MnP-type nickel monosilicide(100) surface [Pnma], 10.2 Å film
functional: PBE+D2
remark: doubtful: it includes the strain energy of another functional's geometry
surface energy: 2.7 J/m²

ordered In0.6Al0.4P0.4As0.6(11-20) surface [R3m], 6.2 Å film
functional: SevenNet-l3i5+D3(BJ) (machine-learned potential)
surface energy: 0.8 J/m²

ordered Cd0.5Zn0.5S(11-20) surface [R3m], 8.0 Å film
functional: PW91+U
remark: doubtful: it includes the strain energy of another functional's geometry
surface energy: 0.3 J/m²

L12 AuCu3(111) surface [Pm-3m], 10.7 Å film
functional: GGA-PBEsol
surface energy: 1.4 J/m²

BeZn2S2Se(010) surface [Imm2], 11.1 Å film
functional: GGA-PBE
remark: doubtful: it includes the strain energy of another functional's geometry
surface energy: 0.6 J/m²

MoCoSi(110) surface [F-43m], 5.9 Å film
functional: GGA-PBE
surface energy: 2.0 J/m²

Ta2CSe(010) surface [Imm2], 6.4 Å film
functional: r²SCAN
remark: doubtful: it includes the strain energy of another functional's geometry
surface energy: 1.5 J/m²

nickel disilicide(100) surface [I4/mcm], 11.0 Å film
functional: SevenNet-l3i5 (machine-learned potential)
surface energy: 1.0 J/m²

orthorhombic nickel germanide(001) surface [Pnma], 8.6 Å film
functional: GGA-PBE
remark: doubtful: it includes the strain energy of another functional's geometry
surface energy: 1.4 J/m²

ordered YSc0.5In0.5N2(11-20) surface [R3m], 6.7 Å film
functional: LDA
remark: doubtful: it includes the strain energy of another functional's geometry
surface energy: 2.3 J/m²

IrPtO4(100) surface [Cmmm], 12.9 Å film
functional: MACE-MPA-0 (machine-learned potential)
surface energy: 0.9 J/m²

zinc-blende GaSb [F-43m], (110) surface, 4.4 Å film
functional: GGA-PBE
surface energy: 0.4 J/m²